First-principles data

Calculations on an O atom (neighbours In at 2.12 Å (which has 5 O), In at 2.13 Å (5 O), Zn at 2.21 Å (5 O), In at 2.36 Å (6 O); 2.03 Å from the defect) at an O vacancy holding one H (charge +1; as H on metal; the missing O was bonded to 4 In; nearest metals In at 2.0 Å, In at 2.3 Å, In at 2.5 Å, In at 2.9 Å and Zn at 3.4 Å) in In-Zn-O in the amorphous phase (In:Zn at. ratio 5:1) with HSE06 on r2SCAN geometries (remark: such values missed their lab check; a learned potential made the glass) yield a ¹⁷O quadrupole coupling constant (C_Q) of 3.53 MHz and a η$_Q$ of 0.80.
Calculations on an O atom (bonded to 1 Ga and 3 Zn; 3.62 Å from the defect) at interstitial H (charge -1; as a hydroxyl; nearest metals Ga at 2.5 Å, Zn at 2.6 Å, Zn at 2.8 Å, Zn at 2.8 Å and Ga at 3.1 Å) in Ga-Zn-O in the amorphous phase (Ga:Zn at. ratio 1:1) with LAK on r2SCAN geometries (remark: such values missed their lab check; a learned potential made the glass; metals trap two of the electrons; includes a lasting rearrangement of the glass) yield a ¹⁷O quadrupole coupling constant (C_Q) of 2.81 MHz.